Calculated properties

With r²SCAN, we obtain for monoclinic LiSbO$_2$ [C2/c] an E$_{form}$ of -1.70 eV atom⁻¹.

With r2SCANh, we obtain for PbBi3Ge5O14(AsO4) [P1] a calculated fundamental gap including spin–orbit effects of 3.57 eV, a crystal density of 6.08 g cm⁻³ and an energy above the convex hull of competing phases of 43 meV atom⁻¹.

With r2SCAN+rVV10, we obtain for RbLi2Te [R3m] a modulus of rigidity (G) of 11 GPa and a Young's modulus of 26 GPa.

With r²SCAN, we obtain for the (100) surface of LaTh3CN3 [Pm-3m] (remark: on the Th2CN side of (100), next to C and Th) a r²SCAN co-adsorption energy of adjacent H$_2$ fragments of -0.59 eV.

With r²SCAN, we obtain for orthorhombic TaSr$_2$O$_4$Cl [Pbcm] a crystal density of 4.99 g cm⁻³, an energy above the convex hull of competing phases of 49 meV atom⁻¹ and a cohesive energy E$_c$ of 6.21 eV atom⁻¹.

Calculations on trigonal intermetallic Y$_6$PtCu$_{23}$Zn$_6$ [P3m1] with PBEsol yield a bulk elastic modulus of 124 GPa.

Calculations on monoclinic LuCa$_2$SbO$_6$ [P2$_1$/c] with r²SCAN yield a bulk elastic modulus of 155 GPa.

With r2SCAN+rVV10, we obtain for tetragonal Mg$_3$CdSc$_8$Se$_{16}$ (magnesium cadmium scandium selenide) [P$\bar{4}$m2] a calculated E$_{gap}$ of 1.32 eV.

Calculations on monoclinic CsSc$_5$Zr$_2$Te$_{12}$ (cesium scandium zirconium telluride) [C2/m] with r2SCAN+rVV10 yield a calculated smallest direct gap of 0.97 eV.

With HSE06, we obtain for RuGe2 [C2/m] a calculated E$_{gap}$ of 0.13 eV.

Calculations on tetragonal BeAgKSiS$_4$ [I$\bar{4}$] with r²SCAN yield a net spin moment of 0.00 μB per atom.

With PBEsol, we obtain for monoclinic Ta$_2$Ga$_9$Ca$_8$CsSi$_6$TeO$_{42}$ [C2] a mean atomic volume of 12.6 Å³/atom.

With LDA, we obtain for rhombohedral Sc$_7$WN$_9$ (scandium tungsten nitride) [R3] a crystal density of 5.49 g cm⁻³ and an energy above the convex hull of competing phases of 70 meV atom⁻¹.

Calculations on rhombohedral Bi$_3$Ca$_{13}$Se$_4$I$_9$ [R3] with HSE06 yield a calculated smallest direct gap of 2.00 eV.

With DD-RSH-CAM, we obtain for hexagonal AlP (aluminum phosphide) [P6cc] a calculated E$_{gap}$ of 3.14 eV. As measured, AlP (zincblende, F-43m) has a band gap of 2.41 eV (298 K, indirect).

Calculations on tetragonal intermetallic SrAg$_2$Au$_4$ [I4/mmm] with r2SCAN+rVV10 yield a bulk elastic modulus of 102 GPa.

With HSE06, we obtain for CaMg2F6 [P-31m] a calculated E$_{gap}$ of 9.61 eV.

Calculations on Bi7CuNi3AsO24 [Cmme] with r2SCAN+U (remark: the magnetic order is undecided) yield a largest local moment of 1.69 Bohr magnetons, a magnetic polarization J of 0.04 T, a spin polarization ratio at the Fermi energy (absolute value) of 56 % and an energy advantage of parallel spin alignment over the best alternative arrangement of -7 meV per magnetic atom.

Calculations on trigonal La$_5$Au$_2$Bi$_3$Sb$_2$ (lanthanum gold bismuth antimonide) [P$\bar{3}$m1] with r2SCAN+rVV10 yield a net spin moment of 0.00 μB per atom.

With r²SCAN, we obtain for MgTi2N3 [Immm] a modulus of rigidity (G) of 196 GPa and a Young's modulus of 466 GPa.

Calculations on Zr5BSb3 [P63/mcm] with r²SCAN yield an E$_{form}$ of -0.89 eV atom⁻¹.

Calculations on orthorhombic intermetallic Mn$_2$Pd$_5$Al [Pbam] with r²SCAN yield a mean atomic volume of 14.7 Å³/atom.

With r2SCAN+U, we obtain for monoclinic MgMn$_3$Mo$_4$O$_{16}$ (magnesium manganese molybdenum oxide) [P2] a bulk elastic modulus of 133 GPa.

Calculations on the (210) cubic intermetallic MgAuCd surface [F$\bar{4}$3m] with PBEsol yield an electron work function of 4.16 eV.

With r²SCAN, we obtain for monoclinic Zn$_2$HgSi$_3$As$_6$ [C2] a crystal density of 5.37 g cm⁻³, an energy above the convex hull of competing phases of 19 meV atom⁻¹ and a cohesive energy E$_c$ of 3.08 eV atom⁻¹.

With the study of adsorption in HSE06+D4 (starting from r2SCAN's structures), we obtain for the (010) surface of orthorhombic HfGe (hafnium germanide) [Cmcm] a HSE06-D4 E$_{ad}$ of H of 0.26 eV, a HSE06-D4 E$_{ad}$ of N of -0.20 eV and a hydrogen adsorption energy minus nitrogen adsorption energy using HSE06 with the D4 dispersion correction of 0.46 eV.

With r²SCAN, we obtain for tetragonal intermetallic LuMn$_{23}$Co$_{24}$ [I4/mmm] a bulk elastic modulus of 196 GPa.

With r2SCAN+rVV10, we obtain for 1T-chromium diselenide a largest local moment of 2.65 Bohr magnetons, a magnetic polarization J of 0.44 T, a spin polarization ratio at the Fermi energy (absolute value) of 53 % and an energy advantage of parallel spin alignment over the best alternative arrangement of 10 meV per magnetic atom.

With HSE06, we obtain for monoclinic LaTiF$_7$ (lanthanum titanium fluoride) [P2$_1$] a calculated smallest direct gap of 6.70 eV and a calculated fundamental gap including spin–orbit effects of 6.68 eV.

Calculations on the (100) surface of Ba2BiO [I4/mcm] with r²SCAN (remark: on (100), with the saddle 0.32 eV below the gas) yield a NH$_3$ dissociation barrier starting from the gas-phase molecule at the r2SCAN level of 0.00 eV.

Calculations on rhombohedral WO$_3$ (tungsten trioxide) [R3c] with r2SCAN+U yield a bulk elastic modulus of 42 GPa. Experimentally, WO3 (P21/c) has a bulk modulus of 27 GPa.

Calculations on O$_{\mathrm{i}}$ in rhombohedral Ti$_3$Os$_5$Ge$_2$ (titanium osmium germanide) [R$\bar{3}$m] with BEEF-vdW yield a change in total cell magnetisation on addition of one oxygen atom of 0.00 Bohr magnetons.